According to HSE06, a Si atom (bonded to 4 O at 1.60 to 1.62 Å; 5.6 Å into the amorphous SiO2 from the interface) (the higher in binding energy of 2 such) in a stack of SiO2 on Si(001) (remark: one small model of the interface) has a ground-state Si partial charge from intrinsic atomic orbitals of 1.85 e.
According to PBE0-D3(BJ)//ωB97X-D3(BJ), the gas-phase dissociative ionization e⁻ + RuCpMe(CO)2 → RuCp(CO)2⁺ + CH3 + 2 e⁻ (remark: not checked against measurements) has a thermodynamic threshold (T = 0 K) of 9.21 eV.